First-principles data

CdNiSe2 (space group R3m, #160) ((0001) biaxial strain, ε = +1.6%) was studied in GGA-PBE, where its net magnetic moment equals 0.28 μB per atom.

Within LDA, GeSi3O8 (space group C2, #5) is found to have a hole mass (harmonic mean over directions) of 2.401 m_e.

Lu4PtAuAg2 (space group R-3m, #166) was studied in PET-OMAD-S (machine-learned potential), where its bulk modulus equals 97 GPa.

Within GGA-PBEsol, GeSnO3 (space group Amm2, #38) is found to have a density of 6.002 g/cm³, a mean distance to the nearest neighbour of 1.968 Å, a lattice constant a of 3.951 Å, a lattice constant b of 5.753 Å, a lattice constant c of 5.826 Å and a mean distance from the Ge site to its 5 nearest neighbours of 2.316 Å.

ZrTi3O8 (space group P3m1, #156) was studied in RPBE (remark: doubtful: it includes the strain energy of another functional's geometry), where its formation energy equals -2.98 eV per atom.

Within GGA-PBE, ZrRuSi (space group P-62m, #189) is found to have a density of states within about 0.2 eV of the Fermi level of 0.438 states/eV per atom.

A 2D form of HfTiSe2Te2 was studied in HSEsol, where its calculated band gap equals 0.00 eV.

A 2D form of Al2SeS (at the lattice parameters of Ga2SeS) was studied in GGA-PBEsol, where its mean distance to the nearest neighbour equals 2.390 Å, its height between the outermost atoms equals 4.798 Å and its mean distance from the Al site to its 4 nearest neighbours equals 2.436 Å.

Li6ZnO4 (space group P42/nmc) was studied in SCAN, where its mean electron effective mass equals 0.60 electron masses.

Within vdW-DF-C09, rutile iridium oxide (remark: without LO-TO splitting) is found to have a highest zone-center phonon frequency of 765 cm⁻¹. Measurements on IrO2 (P42/mnm) find a highest zone-centre phonon of 752 cm⁻¹ (rutile, A1g, highest of Raman-active modes only, Raman scattering).

Within revPBE, vacancy-ordered double perovskite cesium hexabromostannate (space group Fm-3m, #225) is found to have a volume of 45.4 Å³ per atom.

HfZr4N5 (space group C2/m, #12) (shear strain of +3% between the [010] and [100] directions) was studied in GGA-PBE, where its density of states within about 0.2 eV of the Fermi level equals 0.341 states/eV per atom, its energy relative to the unstrained cell equals 6.623 meV/atom and its shear stress equals 5.912 GPa.